DFT results

C3H6N8Na2O4 in P-1, no. 2 by r2SCAN+rVV10 => single-crystal elastic constant C44 18.1 GPa, single-crystal elastic constant C55 8.0 GPa, single-crystal elastic constant C66 6.8 GPa, single-crystal elastic constant C14 0.3 GPa, single-crystal elastic constant C15 -2.3 GPa, single-crystal elastic constant C16 -0.9 GPa
intermetallic CoRu3 in Pmmn, no. 59 by r²SCAN => single-crystal elastic constant C11 567 GPa, single-crystal elastic constant C12 165 GPa, single-crystal elastic constant C13 163 GPa, single-crystal elastic constant C22 509 GPa, single-crystal elastic constant C23 195 GPa, single-crystal elastic constant C33 502 GPa
Ge(SO3)2 in P2_1/c, no. 14 by r²SCAN => single-crystal elastic constant C44 79.7 GPa, single-crystal elastic constant C55 54.2 GPa, single-crystal elastic constant C66 27.0 GPa, single-crystal elastic constant C15 8.2 GPa, single-crystal elastic constant C25 2.8 GPa, single-crystal elastic constant C35 1.8 GPa
CoNi2CuN in P4/mmm by r²SCAN => single-crystal elastic constant C11 384 GPa, single-crystal elastic constant C12 129 GPa, single-crystal elastic constant C13 125 GPa, single-crystal elastic constant C33 404 GPa, single-crystal elastic constant C44 71.1 GPa, single-crystal elastic constant C66 36.8 GPa
ordered Sc2CTe0.5Se0.5 in P-6m2, no. 187 by r²SCAN => single-crystal elastic constant C11 212 GPa, single-crystal elastic constant C12 64.2 GPa, single-crystal elastic constant C13 65.7 GPa, single-crystal elastic constant C33 221 GPa, single-crystal elastic constant C44 80.0 GPa
intermetallic Ta6Mo2Rh in C2/m, no. 12 by r²SCAN => single-crystal elastic constant C46 10.7 GPa
lithium strontium neptunium fluoride Li2SrNpF8 in C2, no. 5 by r²SCAN => single-crystal elastic constant C11 91.0 GPa, single-crystal elastic constant C12 51.6 GPa, single-crystal elastic constant C13 48.4 GPa, single-crystal elastic constant C22 132 GPa, single-crystal elastic constant C23 57.6 GPa, single-crystal elastic constant C33 99.3 GPa
intermetallic IrGa2Al in Cmcm, no. 63 by r²SCAN => single-crystal elastic constant C44 4.3 GPa, single-crystal elastic constant C55 86.2 GPa, single-crystal elastic constant C66 42.3 GPa